Simulation summary

With PBE0@PBE, we obtain for Cd2ZnTe3 [Cmc21] (-1% biaxial strain in the (010) plane) a computed band gap of 2.38 eV.